perovskite-phase SrTiO3 with Ba occupying 1 of the Sr sites in 4 formula units, (001) film biaxially strained by 0%, Pm structure, pseudo-cubic cell with a ≤ b; PBEsol (remark: not checked against measurements; for one orientation of the dopants); lattice parameter a: 3.918 angstrom; lattice constant b: 3.918 angstrom; c: 3.916 angstrom; V per formula unit: 60.11 Å³; average bond angle at the anions bridging octahedra: 174.8 degrees; maximum lattice angle deviation from 90°: 0.1 degrees
Ru [P63/mmc], Br trapped at a vacancy; RPBE on rescaled r2SCAN geometries (remark: not checked against measurements; the small cell strains the interstitial, raising its energy); log10 of the vacancy concentration per host atom required to trap 50% of the Br at 100 °C: -107.3; log10 of the vacancy concentration per host atom required to trap 50% of the Br at 400 °C: -60.2; log10 of the vacancy concentration per host atom required to trap 50% of the Br at 800 °C: -38.4
electron-induced heterolytic cleavage TaCl4Br → TaCl3Br⁺ + Cl⁻ in the gas phase; B2GP-PLYP-D3(BJ)//ωB97X-D3(BJ) (remark: not checked against measurements); thermochemical threshold Eth(0 K): 7.14 eV
Cl substituting for Sc at the coincidence interface of Al3Sc(111) with Ti(0001), one solute atom per 0.87 nm², matched at 1:4 surface cells, rotated by 0°, Ti strained by -1.6% and -1.6%; r2SCAN (remark: not checked against measurements; an idealized interface, with no sites tried inside the Ti; the conductor would break within itself first); free-surface segregation energy from a substitutional site in bulk Al3Sc (negative if bound) (solute on the Ti fracture surface): -4.31 eV
CaSi2 [R-3m, #166], native Ca interstitial (Ca_{i}), most stable open-site configuration found, dumbbells excluded; RPBE + dilute-defect thermodynamics with r2SCAN vibrations (remark: not checked against measurements); lg cd at thermal equilibrium, 400 °C, stoichiometric material, cd per lattice site: -27.1; log₁₀ of the thermal-equilibrium defect concentration per lattice site at 400 °C for an 0.2 at.% Ca excess: -20.8; log₁₀ of the thermal-equilibrium defect concentration per lattice site at 400 °C for an 0.2 at.% Si excess: -30.2
Si22C22O33H66 model of organosilicate glass (SiCOH) with a methyl-to-silicon ratio of 1, reaction Si-O + H2 → Si-H + H-O of one molecule with one Si-O bond, local geometry of one 1.63 Å bond selected for low product-state energy: target Si linked to 3 O and 1 C, outgoing O to 2 Si with a bridging angle of 135°; rev-vdW-DF2 on r2SCAN+rVV10 geometries (remark: barely checked against measurements; the glass is a bond-switching model; probably about 0.2 eV too low, to judge by coupled cluster on molecules); ΔE‡ (relative to the separated gas molecule and glass): 2.45 eV; reaction barrier measured from the molecule's most stable state beside the bond: 2.09 eV
pristine α-Al2O3(0001), ordered monolayer of the amine C18H39N (R-NH2 → RNH2*, R = octadecyl); r2SCAN+rVV10 on rev-vdW-DF2 geometries (remark: not checked against measurements; a small difference, which magnifies errors); grafting energy per additional molecule between grafting densities of 2.56 and 3.41 nm⁻² (negative = favourable): -3.1 eV; grafting energy per additional molecule between grafting densities of 3.41 and 5.11 nm⁻² (negative = favourable): -2.1 eV
the gas-phase silylation MoF6 + Si2H6 → Mo(SiH3)F5 + SiH3F; PW6B95-D3(BJ)//ωB97X-D3(BJ) (remark: not checked against measurements); enthalpy of reaction at 298 K: -52.5 kJ mol⁻¹
gas-phase dissociative electron attachment e⁻ + GaCl2(StBu) → GaCl2⁻ + StBu; ωB97M-V//ωB97X-D3(BJ) (remark: not checked against measurements); thermochemical threshold Eth(0 K): 0.22 eV
amorphous-phase Ga2O3, Ga atom (neighbours O at 1.78, 1.80, 1.84 and 1.88 Å; nearest metal Ga at 3.01 Å; 2.28 Å from the defect) at an O vacancy (charge +1; the missing O was bonded to 3 Ga; nearest metals Ga at 1.5 Å, Ga at 1.8 Å, Ga at 2.3 Å, Ga at 3.2 Å and Ga at 3.3 Å); LAK on r2SCAN geometries (remark: not checked against measurements; a learned potential made the glass; the isotropic part lacks core polarization; this form is never the stable one in HSE06); isotropic component of the ⁶⁹Ga hyperfine coupling tensor: -36.3 MHz; ⁶⁹Ga hyperfine tensor principal component with the smallest absolute value: -35.0 MHz; ⁶⁹Ga hyperfine coupling Ayy (intermediate-magnitude principal value): -36.7 MHz; principal ⁶⁹Ga HFCC (largest in magnitude): -37.2 MHz
nitrogen–magnesium neutral-atom pair in isolation, lowest unrestricted SCF solution located; scalar-relativistic PBE0 (remark: unlike r2SCAN's); net number of unpaired spins at a separation of 1.8 Å: 3
TaRuSi [Ima2], r2SCAN structure, axes c < a < b; HSE06 + Boltzmann transport with a constant relaxation time (remark: the same calculation in r2SCAN missed its lab check on Hall coefficients for a constant mean free path; so anisotropic that a polycrystal's value can lie far from the mean); ordinary Hall coefficient for B ∥ a and ωcτ ≪ 1 at 295 K (RH < 0 for electrons): -4.09 ×10⁻¹⁰ m³/C; ordinary low-field Hall coefficient RH for B ∥ b at 295 K (negative for electrons): -6.91 ×10⁻¹⁰ m³/C; RH (ordinary, B → 0, B ∥ c, T = 295 K, negative if electron-like): -1.36 ×10⁻¹⁰ m³/C; 295 K ordinary Hall coeff. (low field, avg. over directions, − for electrons, + for holes): -4.12 ×10⁻¹⁰ m³/C
(10-14)-oriented NiCl2 surface, reaction Ni(HCOO)2* → Ni vacancy + Ni(HCOO)2(g) at a top Ni atom (originally bonded to 5 Cl), periodic surface cell, 1.44 nm² in area; RPBE//r2SCAN+rVV10 (remark: not checked against measurements; another spin state is close in energy); etch product desorption energy: 0.74 eV
dehydrated a-SiO2 surface carrying free OH groups (1.4 per nm²) alongside strained, exposed Si atoms, surface O atom (bonded to Si, and to C of the adsorbate; 1.8 Å below the adsorbate-free surface's top heavy atom) beside reacted C2H4 (inserted into a surface Si-O bond), coverage = 0.69/nm2; r2SCAN on r2SCAN+rVV10 geometries (remark: one small patch, and a learned potential made the glass; the surface is metastable, as it has a lower form; other products may be lower); O Bader charge (ground state): -1.39 e; net Bader charge of the core-ionized oxygen atom, core-hole charge included: -0.78 e
Σ3 (112)[1-10] symmetric tilt grain boundary in CsCl-type IrAl; r2SCAN; r_void,max (void center to nearest nucleus): 1.90 angstrom
Co occupying Ru sites at a symmetric tilt boundary in CsCl-type RuAl (Σ = 5, boundary plane (310), tilt axis [001]), solute coverage of 3.55 nm⁻²; PBEsol + Landauer transport (remark: the same calculation in r2SCAN missed its lab check on pure metals' clean boundaries; what a magnetic solute adds depends strongly on the functional; may not be converged); RA of the spin-up channel alone: 4.23 fΩ m²; spin-down areal resistance: 4.08 fΩ m²